Simulation summary

## bare anatase TiO₂(101), reaction AlCl3 → AlCl2* + Cl* (dissociative adsorption), 1.16 nm² cell
r2SCAN+rVV10 results
slab HOMO energy vs. vacuum before reaction: -7.86 eV
position of the initial slab's lowest empty electronic state relative to E_vac: -4.97 eV
change in the supercell dipole normal to the surface (positive outward), products adsorbed vs. before the step: -0.56 e Å

## bare α-quartz SiO2(0001), closed by siloxane bridges, reaction SiH2(NEt2)2 → SiH2(NEt2)* + NEt2* (dissociative adsorption), 1.44 nm² cell
r2SCAN+rVV10 results
remark: one edge is a state of the slab's back
slab HOMO energy vs. vacuum before reaction: -8.78 eV
position of the initial slab's lowest empty electronic state relative to E_vac: -2.26 eV

## fluorine-passivated Si₀.₅Ge₀.₅(100)-2×1 surface with a single F bonded to every dimer atom, etch step (*Ge)(*GeF)(*Si)SiF + H(g) → (*GeF)(*Si)SiHF + *Ge• (H• breaking the Si-Ge back bond, from the Si side), at a site with one Si that starts bonded to F at 1.59, Si at 2.35, Ge at 2.39 and Ge at 2.47 Å, whose 2.39 Å bond breaks, 1.22 nm² cell
r2SCAN+rVV10 results
remark: its k-points omit Γ, so the gap may be too wide; one random arrangement of the alloy
slab HOMO energy vs. vacuum before the reaction step: -7.05 eV
lowest unoccupied orbital energy of the initial slab on the absolute vacuum scale: -5.64 eV

## diamond(111), with one H on each top C atom, etch step F2(g) → 2 F (near the surface, with no covalent bond to it), with none of the surface's bonds parted, where those two aren't free atoms, but lie 2.0 Å apart as the molecule's anion (the first reaction of F2 near the C-C back bond of (*C)3CH), 0.88 nm² cell
r2SCAN+rVV10 results
remark: its k-points omit Γ, so the gap may be too wide
slab HOMO energy vs. vacuum before the reaction step: -3.98 eV
lowest unoccupied orbital energy of the initial slab on the absolute vacuum scale: -0.59 eV

## 4H-SiC(0001̄) slab whose top-layer C atoms are each capped with a single H, etch step (*Si)CH3 + *Si-H → *Si-*Si + CH4(g) (CH4 leaving, with a neighbour's H; once the site has reacted with 2 H2), 0.98 nm² cell
r2SCAN+rVV10 results
remark: on the hexagonally stacked one of this polytype's two terraces
slab HOMO energy vs. vacuum before the reaction step: -4.30 eV
lowest unoccupied orbital energy of the initial slab on the absolute vacuum scale: -1.42 eV
out-of-plane dipole change per cell at the transition state (relative to the surface before reaction, positive outwards): -0.06 e Å

## hydroxylated α-phase Al₂O₃(0001) at 15.3 bridging OH per nm², reaction O-H* + (O)2Zr(C5H5)(NMe2)* → (O)3Zr(C5H5)* + HNMe2 (later ligand exchange; following O-H* + ZrCp(NMe2)3 → O-Zr(C5H5)(NMe2)2* + HNMe2 and then O-H* + O-Zr(C5H5)(NMe2)2* → (O)2Zr(C5H5)(NMe2)* + HNMe2; the grafted Zr is bonded to three O of the surface), 1.37 nm² cell
r2SCAN+rVV10 results
remark: the proton has already passed before the step; the starting fragment isn't quite the equation's
slab HOMO energy vs. vacuum before reaction: -5.46 eV
position of the initial slab's lowest empty electronic state relative to E_vac: -1.00 eV
highest occupied level of the slab relative to the vacuum level after the reaction and removal of any gaseous product: -5.85 eV
slab LUMO energy relative to vacuum after the reaction step (any gaseous product removed): -1.38 eV

## amorphous InGaZnO₄ with 6.9 × 10¹⁴ OH groups/cm², reaction O-ZnCl* + H2O → O-Zn(OH)* + HCl (co-reactant's ligand exchange; following O-H* + ZnCl2 → O-ZnCl* + HCl; the grafted Zn is bonded to one O and one OH of the surface), 1.16 nm² cell
r2SCAN+rVV10 results
remark: one patch of a glass that a learned potential made
slab HOMO energy vs. vacuum before reaction: -6.32 eV
position of the initial slab's lowest empty electronic state relative to E_vac: -4.49 eV
highest occupied level of the slab relative to the vacuum level after the reaction and removal of any gaseous product: -5.88 eV
slab LUMO energy relative to vacuum after the reaction step (any gaseous product removed): -4.02 eV

## amorphous Ta₂O₅ with a surface OH concentration of 4.7 × 10¹⁴ cm⁻², etch step *Ta + *OH + HF(g) + H2O(g) → *Ta-F + H2O(g) + H2O(g) (HF turning OH into H2O, with H2O as the proton's relay), at a site with one Ta that starts bonded to O at 1.88, O at 1.89, O at 1.90, O at 1.91 and O at 2.05 Å, 1.27 nm² cell
r2SCAN+rVV10 results
remark: one patch of a glass that a learned potential made; the surface is metastable, as it has a lower form
slab HOMO energy vs. vacuum before the reaction step: -6.64 eV
lowest unoccupied orbital energy of the initial slab on the absolute vacuum scale: -2.91 eV
highest occupied energy level of the slab relative to vacuum after the reaction step and removal of any gaseous product: -7.04 eV
lowest unoccupied energy level of the slab relative to vacuum after the reaction step and removal of any gaseous product: -3.32 eV